DFT results

Within HSE06+D3, SrSnS2 (P21/m) is found to have a volume of 25 Å^3/atom.

Ba8Ta16PoO24(PO3)(PO4)15 (R3) was studied in r2SCAN meta-GGA, where its volume equals 14 Å^3/atom.